Calculated properties

r2SCAN on HSE06 geometries predicts that the (Mg$_{Al}$–V$_{Al}$) defect complex in wurtzite aluminum nitride [P6$_3$mc] (0 charge state, spin-1, near-Cs symmetry) (remark: the ground state is unsure; may be spin-contaminated) has a total net spin on aluminum atoms of 0.01 electrons, a total net spin on magnesium atoms of 0.00 electrons and a total net spin on nitrogen atoms of 1.99 electrons.

r2SCAN on HSE06 geometries gives the (C$_{O}$–F$_{O}$) defect complex in alpha-aluminum oxide [R-3c] (spin-1 center in the +1 charge state, symmetry close to C1) (remark: the ground state is unsure) a total net spin on aluminum atoms of 0.19 electrons, a total net spin on carbon atoms of 1.42 electrons, a total net spin on fluorine atoms of 0.00 electrons and a total net spin on oxygen atoms of 0.39 electrons.